Computed values

Crystal, Space group, Case, Method, Remark, Result
ordered ZrS0.5Se1.5, #31, -, rVV10, -, bulk modulus K 35 GPa
Br6 Cs2 Ta1, #225, "(110) surface, 3.8 Å film", GGA-PBEsol, -, surface formation energy 0.12 J/m^2
ordered Si0.5Ge0.5, #11, "neutral germanium-on-silicon antisite (next to 3 Ge and 1 Si), 48-atom cell, Ge-rich", PET-OMat-S (machine-learned potential), -, energy of formation 0.02 eV
Co3 Ni2 Pd1, #123, "(101) surface, 9.8 Å film", HSE06, -, net spin moment 1.33 μB/atom
Sc1 Se4 Te1, #12, "nanosheet, 1 layer", HSE06+D3(BJ), -, calculated electronic band gap 0.00 eV
Ti2C (dititanium carbide), #164, -, AM05, -, formation energy -0.68 eV per atom
MgLaNi2Si2, C2/m, "Fe substituting for Ni, 1 in 8", LDA, -, DOS near EF (about ±0.4 eV) 0.601 states/eV per atom; electron spin polarization in an energy window around EF -0.46 %; total magnetic moment per cell 1.646 μ_B; largest local magnetic moment (spin contribution) 1.644 μ_B
Rb2P2MnS6, P21/c, "(010) surface, 12.2 Å film", GGA-PBEsol, -, conduction band minimum below the vacuum level 3.00 eV
Sc1 Se3 Si1, #148, -, MACE-MPA-0+D3(BJ) (machine-learned potential), -, lowest optical phonon frequency at Γ (imaginary shown as negative) 72.65 1/cm
FeAsSe, P21/c, "(010) surface, 8.7 Å film", HLE16, -, workfunction 5.73 eV
Ca10PbSb5, Amm2, middle pair, PET-OMat-S (machine-learned potential), -, defect–defect interaction energy (negative if attractive) 0.072 eV
Ba1 In1 O5 Ta1, #15, "neutral indium-on-tantalum antisite, 32-atom cell, from the pure elements", MS0, doubtful: it includes the strain energy of another functional's geometry, energy of formation 8.69 eV
Cd1 In1 S1 Sb1, #160, "(11-20) surface, 6.6 Å film", PBEsol+D3(BJ), -, conduction band minimum below the vacuum level 3.85 eV
WGe2 (tungsten digermanide), #139, "(101) surface, 9.2 Å film", HSE06, doubtful: it includes the strain energy of another functional's geometry, surface formation energy 1.74 J/m^2
M-terbium tantalate, -, "(010) surface, 5.5 Å film", HSE06, -, conduction band minimum below the vacuum level 2.49 eV
CdCN2, I-42d, "(110) surface, 6.9 Å film", GGA-PBEsol, -, average distance from each atom to its closest neighbor 1.448 angstrom; film thickness (nucleus to nucleus) 5.190 angstrom; minimum nearest-neighbour distance 1.201 angstrom
KAsF6, C2/m, "(010) surface, 15.4 Å film", HISS, -, ionization potential 12.31 eV
Cu3Au-type Ni3Sn, -, "substitutional lead impurity at the tin site, 1 in 8", LAK, doubtful: it includes the strain energy of another functional's geometry, ΔE_sub 1.35 eV
Ag1 Ca2 Se4 Y1, #10, "substitutional arsenic impurity at the selenium site (next to 2 Ag, 3 Ca and 1 Y), 1 in 16", HSE06, "doubtful: the run may have ended in a false, metastable or unconverged electronic or spin state", calculated width of the largest electronic gap close to EF 0.804 eV; total magnetic moment per cell 0.500 μ_B; largest local magnetic moment (spin contribution) 0.128 μ_B
Al1 Ga1 S4 Zn1, #82, "substitutional bismuth impurity at the zinc site, 1 in 5", r²SCAN, -, lattice parameter a 5.478 angstrom; cell parameter along the c axis 10.21 angstrom; avg. dopant–NN distance (4 neighbors) 2.756 angstrom; change in cell volume per atom 4.806 %
Cu8 In3 Mg1, #156, "neutral indium vacancy defect (next to 12 Cu, 3 In and 1 Mg), 36-atom cell", r²SCAN, -, average outward relaxation of the first-neighbor shell around the defect -0.060 angstrom; maximum host-atom displacement Δr_max 0.402 angstrom
Al1 Fe3 Ge1, #166, "(10-11) surface, 12.6 Å film", HSE06, -, net spin moment 1.49 μB/atom
ordered Ta1.5Nb1.5Pt, #155, "neutral niobium vacancy defect, 32-atom cell", r2SCAN+SOC, -, DOS near EF (about ±0.4 eV) 0.830 states/eV per atom
Ca1 Cu2 In1, #51, "neutral calcium vacancy defect, 32-atom cell", GGA-PBEsol, -, DOS near EF (about ±0.4 eV) 0.418 states/eV per atom
Hf1 S4 Se2 Zr2, #164, "substitutional arsenic impurity at the selenium site, 1 in 8", r2SCAN+D3(BJ), doubtful, calculated width of the largest electronic gap close to EF 0.247 eV
Ag5 Cu3, #12, "(100) surface, 4.5 Å film", GGA-PBEsol, doubtful, DOS near EF (about ±0.2 eV) 0.337 states/eV per atom
Cd6 Hg1 Te7, #160, "neutral cadmium vacancy defect (site 6 of 6), 42-atom cell, from the pure elements", vdW-DF-cx, doubtful: it includes the strain energy of another functional's geometry, energy of formation 2.36 eV
AsO2 (arsenic dioxide), #62, "nanosheet, 2 layers", rev-vdW-DF2, -, ionization potential 8.78 eV
NaCd4P3, R-3m, "(11-20) surface, 8.6 Å film", r²SCAN, -, average distance from each atom to its closest neighbor 2.593 angstrom; film thickness (nucleus to nucleus) 7.141 angstrom; minimum nearest-neighbour distance 2.461 angstrom
ordered Ba0.8Ca0.2F2, #87, "neutral fluorine vacancy defect (7-fold site), 30-atom cell", DD-r2SCANH, -, calculated width of the largest electronic gap close to EF 7.782 eV; calculated electronic gap between occupied and empty levels 2.972 eV; total magnetic moment per cell 1 μ_B; largest local magnetic moment (spin contribution) 0.030 μ_B
Cr1 Ir3, #221, "substitutional nickel impurity at the iridium site, 16.7% Ni", OFR2, -, DOS near EF (about ±0.4 eV) 0.968 states/eV per atom; electron spin polarization in an energy window around EF 38.80 %; total magnetic moment per cell 2.794 μ_B; largest local magnetic moment (spin contribution) 2.009 μ_B
CaTi2O4-type magnesium aluminum oxide, -, "substitutional silver impurity at the magnesium site, 1 in 10", GGA-PBEsol, -, ΔE_sub 6.66 eV